Calculated properties

Crystal  Symmetry  Case  Method  Average transverse strain [%]
dhcp Pd  P63/mmc  +0.8% uniaxial strain along [11-20]  DFT (r2SCAN)  -0.346
hexagonal Mn-In compound MnIn  P6/mmm, hexagonal  uniaxially strained by +2% along [112̄0]  DFT (r2SCAN)  -0.404
tetragonal KNa₄CuO₂Se  P4/mmm, tetragonal  uniaxially strained by +3% along [001]  DFT (r2SCAN)  -0.596
AlB4N5  I-4m2  +2% uniaxial strain along [110]  DFT (r2SCAN)  -0.426
trigonal In₅AlAs₃Bi₃  P3m1, trigonal  uniaxially strained by -3% along [112̄0]  DFT (r2SCAN)  0.861
tetragonal Na₂Bi₂O₂SSe  P4mm, tetragonal  uniaxially strained by +1.5% along [001]  DFT (r2SCAN)  -0.333
Si7Ge9  P3m1  +0.8% uniaxial strain along [0001]  DFT (r2SCAN)  -0.091
tetragonal calcium copper oxide (CaCuO₂)  P4/mmm, tetragonal  uniaxially strained by +0.75% along [110]  DFT (r2SCAN)  -0.154
tetragonal Cu₂Bi₂O₂SSe  P4mm, tetragonal  uniaxially strained by -2.4% along [001]  r2SCAN+D3(BJ)  0.718
Mg8Cu2AlZn  P422  +0.5% uniaxial strain along [001]  DFT (r2SCAN)  -0.112
rhombohedral dibismuth tritelluride  R3̄m, rhombohedral  uniaxially strained by -3.6% along [11̄00]  r2SCAN+D3(BJ)  1.245
trigonal magnesium zinc oxide (MgZn₅O₆)  P3̄m1, trigonal  uniaxially strained by -0.5% along [0001]  DFT (r2SCAN)  0.135
trigonal RbPtO₆Cl  P312, trigonal  uniaxially strained by +0.5% along [0001]  DFT (r2SCAN)  -0.026
tetragonal palladium telluride (Pd₈Te)  I4/mmm, tetragonal  uniaxially strained by -1% along [001]  DFT (r2SCAN)  0.448
Y2O2Se  P-3m1  -3% uniaxial strain along [11-20]  DFT (r2SCAN)  0.870
tetragonal CoSn₂ (cobalt distannide)  I4/mcm, tetragonal  uniaxially strained by -1.5% along [110]  DFT (r2SCAN)  0.377